First-principles data

crystal, space group, system, theory, work function [eV]
orthorhombic CoMoB2, No. 62, (112) face, r2SCAN, 5.08
hexagonal ZnNi3Mg2, No. 194, "(10-10) face, no spin", r2SCAN, 3.94
tetragonal zirconium monosulfide, No. 129, (001) face, r2SCAN, 3.35
orthorhombic AuSc3O, No. 74, (001) face, r2SCAN+rVV10, 2.96
orthorhombic Zr2YN2, No. 71, (011) face, r2SCAN, 3.56
tetragonal In8MgLa2, No. 123, (113) face, r2SCAN, 3.80
monoclinic PtPdSrAs2, No. 14, (10-1) face, r2SCAN+rVV10, 4.15
trigonal Ni9Fe2Sb, No. 164, (10-10) face, r2SCAN, 4.60
PuBi2, Cmcm, (021) surface, r2SCAN+rVV10, 4.08
cubic NiSr8, No. 225, (331) face, r2SCAN, 2.57
Cu3HgTe2, C2/m, (20-5) surface, r2SCAN+rVV10, 4.99
trigonal In3Pd2, No. 164, (10-10) face, r2SCAN, 4.32
tetragonal dihafnium silicide, No. 140, (101) face, r2SCAN+rVV10, 3.49
Chevrel-phase Mo3S4, -, (10-11) face, r2SCAN, 5.26
Y4Pd2InGe4, C2/m, (201) surface, r2SCAN, 3.12
Pd5B, P21/c, (11-1) surface, r2SCAN, 4.58